{"compound": "5-layer stack of MoS2 in AbA BaB CbC BcB CbC stacking", "system": "stacking listed bottom to top, anions in uppercase", "method": "r2SCAN+rVV10", "remark": "not checked against measurements", "average electrostatic potential at the atoms of layer 5 relative to those of layer 4 (layers numbered from the bottom) [mV]": -7.5, "upward e⁻ transfer (layer 4 → layer 5) [×10¹² cm⁻²]": 0.07}
{"compound": "5-layer stack of BN in Ab Ca Ab Ba Ab stacking", "system": "stacking listed bottom to top, anions in uppercase", "method": "r2SCAN+rVV10", "remark": "not checked against measurements", "average electrostatic potential at the atoms of layer 5 relative to those of layer 4 (layers numbered from the bottom) [mV]": -26.1, "upward e⁻ transfer (layer 4 → layer 5) [×10¹² cm⁻²]": 0.17}
{"compound": "7L-WSe2 in the AbA/BcB/CaC/AbA/BcB/CaC/AbA stacking configuration", "system": "stacking listed bottom to top, anions in uppercase", "method": "r2SCAN+rVV10", "remark": "not checked against measurements", "average electrostatic potential at the atoms of layer 5 relative to those of layer 4 (layers numbered from the bottom) [mV]": -49.7, "upward e⁻ transfer (layer 4 → layer 5) [×10¹² cm⁻²]": 1.47, "average electrostatic potential at the atoms of layer 6 relative to those of layer 5 (layers numbered from the bottom) [mV]": -49.6, "upward e⁻ transfer (layer 5 → layer 6) [×10¹² cm⁻²]": 1.46, "average electrostatic potential at the atoms of layer 7 relative to those of layer 6 (layers numbered from the bottom) [mV]": -55.1, "upward e⁻ transfer (layer 6 → layer 7) [×10¹² cm⁻²]": 1.50}